BaSn₀.₇₅Ti₀.₂₅O₃/SrSnO₃ interface on a (001) LaInO₃ substrate by a dielectric-dependent hybrid + SOC => valence band discontinuity ΔEv (positive if higher in BaSn₀.₇₅Ti₀.₂₅O₃) 0.260 eV, theoretical Eg(BaSn₀.₇₅Ti₀.₂₅O₃) 4.179 eV, theoretical Eg(SrSnO₃) 3.935 eV
KBr (001) with an Al (111) overlayer by r2SCAN+rVV10 (remark: this method failed a lab check: a work of adhesion's change between two substrates) => work of interfacial separation per unit area 0.27 J m⁻², work of adhesion (limited to the metal's work of cohesion) 0.27 J m⁻², Young–Dupré contact angle 138 degrees
HgCdTe (31.25% Hg)/CdTe interface on a (001) CdTe substrate by HSE06 + SOC => conduction band discontinuity ΔEc (positive if higher in CdTe) 0.405 eV, valence band discontinuity ΔEv (positive if higher in Hg₀.₃₁₂₅Cd₀.₆₈₇₅Te) 0.166 eV, theoretical Eg(Hg₀.₃₁₂₅Cd₀.₆₈₇₅Te) 0.696 eV, theoretical Eg(CdTe) 1.266 eV
Ta5Si3 on Si(001), with segregated Bi by r2SCAN with HSE06 band edges (remark: this method failed its lab check) => electron barrier height 0.46 eV, hole barrier height 0.66 eV